Simulation summary

Calculations on NaLiGeTeO6 (space group #146) with WC yield a directionally averaged hole effective mass (harmonic mean) of 4.639 m₀.

Calculations on SrZn2O3 (space group #71) with r2SCAN meta-GGA yield a directionally averaged hole effective mass (harmonic mean) of 1.039 m₀, a polycrystalline shear modulus in the Voigt-Reuss-Hill approximation of 60.61 GPa, an isotropic Young's modulus in the Voigt–Reuss–Hill (VRH) scheme of 158.0 GPa, a Poisson's ratio from the Hill-averaged bulk and shear moduli of 0.303 and a longitudinal wave speed cL in a polycrystal of 5.986 km/s.

With DFT (PBEsol), we obtain for SrLuF5 (space group Immm) (remark: doubtful) a directionally averaged hole effective mass (harmonic mean) of 3.216 m₀.

With DFT (PBEsol), we obtain for perovskite SrSnO3 (space group #62) (strained +3.6% in shear between [001] and [010]) a directionally averaged hole effective mass (harmonic mean) of 1.890 m₀, a strain energy of 4.268 meV atom⁻¹ and a tangential stress of 2.859 GPa.

Calculations on Mg2YSbO6 (space group #146) (strained +3.6% in shear between [0001] and [1-100]) with HSE06 hybrid DFT (remark: doubtful) yield a directionally averaged hole effective mass (harmonic mean) of 3.422 m₀.

With mBJ, we obtain for K2H2Te (space group #15) (remark: doubtful) a directionally averaged hole effective mass (harmonic mean) of 8.717 m₀.

Calculations on LiIn3Sb2Te2 (space group #115) with r2SCAN meta-GGA yield a directionally averaged hole effective mass (harmonic mean) of 0.165 m₀.

With LAK, we obtain for Cs2TlCl5 (space group I4mm) (+1.5% uniaxial strain along [110], other dimensions held) a directionally averaged hole effective mass (harmonic mean) of 2.119 m₀, a strain energy of 0.314 meV atom⁻¹ and an axial stress under uniaxial loading (tensile positive) of 0.295 GPa.

Calculations on Sc3GaAl2N6 (space group #8) (+1.6% strain applied along the [001] axis) with DFT (PBEsol) yield a directionally averaged hole effective mass (harmonic mean) of 0.580 m₀, a strain energy of 2.285 meV atom⁻¹ and an axial stress under uniaxial loading (tensile positive) of 3.963 GPa.

Calculations on AsNS2Cl6 (space group #71) with r2SCAN+D3(BJ) (remark: doubtful) yield a directionally averaged hole effective mass (harmonic mean) of 1.294 m₀.

Calculations on C10H6Tl2F4N4 (space group #12) (pressurized to 4 GPa) with rVV10 (remark: doubtful) yield a directionally averaged hole effective mass (harmonic mean) of 2.119 m₀.

Calculations on CdZnTe2 (space group #115) (+3% strain applied along the [110] axis) with AM05 yield a directionally averaged hole effective mass (harmonic mean) of 0.162 m₀.

With DFT (PBEsol), we obtain for Ba2SrMoO6 (space group #225) (remark: doubtful) a directionally averaged hole effective mass (harmonic mean) of 1.897 m₀, a polycrystalline shear modulus in the Voigt-Reuss-Hill approximation of 30.18 GPa, an isotropic Young's modulus in the Voigt–Reuss–Hill (VRH) scheme of 83.26 GPa and a Poisson's ratio from the Hill-averaged bulk and shear moduli of 0.379.

Calculations on orthorhombic KAlO2 with r2SCAN meta-GGA (remark: doubtful) yield a directionally averaged hole effective mass (harmonic mean) of 3.976 m₀.

With mTASK, we obtain for BaSr3SeTe3 (space group Amm2) (-1% biaxial strain in the (010) plane) a directionally averaged hole effective mass (harmonic mean) of 0.560 m₀.

Calculations on C16H15 (space group #2) with DFT-LDA (remark: doubtful) yield a directionally averaged hole effective mass (harmonic mean) of 1.952 m₀.